| crystal | symmetry | method | remark | spin-spiral rotation angle per unit length [° per nm] | spin-spiral period length 2π/q [Å] | deviation from collinearity of the nearest mutually rotated spins in the spin spiral [degrees] |
|---|---|---|---|---|---|---|
| dugganite-type Pb<sub>3</sub>Mn<sub>3</sub>(TeO<sub>6</sub>)(PO<sub>4</sub>)<sub>2</sub> | - | r2SCAN meta-GGA | with a gain too small to trust | 123 | 29 | 60 |
| ZnMnO3 | R-3 | r2SCAN meta-GGA | with a gain too small to trust | 183 | 20 | 62 |